Hf3Ru4Al (space group R-3m), Zr substituting for Hf (14-fold site), 1 in 12 | r2SCAN | density of states within about 0.4 eV of the Fermi energy 0.389 states/eV per atom
trigonal RbNiInCl6 (space group P312), neutral Cl self-interstitial (Cl_{i}), 27-atom cell | r2SCAN (remark: doubtful) | total magnetic moment per cell 5 μB | maximum site-projected spin moment 1.583 μB
Ti2FeAl3 (space group P63/mmc), (10-10) surface, 4.4 Å film | PBEsol | magnetic moment 0.24 μB per atom
KAg$_{3}$ZrSe$_{4}$ (space group #215) | WC | E$_{f}$ -0.70 eV atom⁻¹
CaY$_{8}$ (space group #139) | HSE06 | theoretical bandgap 0.00 eV
Ti$_{3}$Ir$_{2}$Ge$_{3}$ (space group #189), point defect Ga$_{Ge}$, 1 in 9 | r2SCAN+D3(BJ) | density of states within about 0.4 eV of the Fermi energy 0.585 states/eV per atom
FrPbSb (space group #12), (110) surface plane, 8.6 Å film | HSE06 | theoretical E$_{g}$^dir 0.882 eV
Fe$_{2}$AgS$_{3}$ (space group #14), (010) surface plane, 9.2 Å film | r2SCAN | theoretical bandgap 0.00 eV
LiAuH$_{2}$ (space group #166), (11$\bar{2}$0) surface plane, 4.7 Å film | HSE06 | theoretical E$_{g}$^dir 2.865 eV
stannite Cu2ZnGeS4, Fe_{Cu}, 1 in 10 | PBEsol | total magnetic moment per cell 3.074 μB | maximum site-projected spin moment 2.498 μB
HfZrSn$_{2}$S$_{8}$ (space group #119), neutral point defect Hf$_{i}$, 24-atom cell | GW (G0W0@r2SCAN) (remark: doubtful) | theoretical largest energy gap near the Fermi level 0.415 eV | theoretical energy gap between occupied and unoccupied states 0.415 eV
Cs3Bi3S3Te2Se (space group Cm) | r2SCAN | compression modulus 32 GPa